First-principles data

## ordered Zr0.5Ti0.5NCl (space group P2/m), two-dimensional crystal, 2 ML
DFT-LDA results
remark: doubtful: it includes the strain energy of another functional's geometry
cleavage energy: 0.21 J m⁻²